{"compound": "MgCdZn2O4", "space_group": "R3m, No. 160", "system": "+1.5% biaxial strain in the (0001) plane, other dimensions held", "method": "DFT-PBE", "hole mass (harmonic mean over directions) [m_e]": 0.559, "energy relative to the unstrained cell [meV/atom]": 4.207, "mean in-plane stress, positive in tension [GPa]": 3.505}
{"compound": "InAl5N6", "space_group": "P3m1, No. 156", "system": "on the lattice of InGa5N6", "method": "DFT-r2SCAN", "mean distance to the nearest neighbour [Å]": 1.952, "mean distance from the Al site to its 4 nearest neighbours [Å]": 1.960}
{"compound": "Zn2STe", "space_group": "P-4m2, No. 115", "system": "-2% biaxial strain in the (001) plane", "method": "DFT-PBE", "volume [Å³/atom]": 24}
{"compound": "VOSe", "space_group": "Cmmm, No. 65", "system": "-2.4% uniaxial strain along [100]", "method": "DFT-PBEsol", "magnetic moment [μB/atom]": 0.3}
{"compound": "CuAlTi2O6", "space_group": "R3, No. 146", "system": "-1.5% biaxial strain in the (0001) plane", "method": "rev-vdW-DF2", "remark": "doubtful", "electron effective mass [m_e]": 2.89}
{"compound": "CrMnSi2", "space_group": "Pmn21, No. 31", "method": "DFT-r2SCAN", "magnetic moment [μB/atom]": 0.8}
{"compound": "rock-salt InN", "space_group": "Fm-3m, No. 225", "system": "+2.4% biaxial strain in the (001) plane", "method": "MACE-MPA-0 (machine-learned potential)", "lowest optical phonon at the zone centre (negative if imaginary) [cm⁻¹]": 71.12}
{"compound": "Y2PTe2S", "space_group": "P-3m1, No. 164", "method": "DFT-r2SCAN", "density of states within about 0.2 eV of the Fermi level [states/eV per atom]": 1.001}